DFT results

We ran PBEsol on the BiIn(100) surface [P4/nmm, No. 129] (d_slab = 9.8 Å) and found that its mean nearest-neighbour distance is 3.089 angstrom, its slab thickness between the outermost nuclei is 7.166 angstrom and its minimum interatomic distance is 3.076 angstrom. We ran r2SCAN+D3(BJ) on ordered Mo0.25W0.75Te2 [Pm, No. 6] and found that its mean density of states in a window of roughly ±0.4 eV centred on EF is 0.240 states/eV per atom.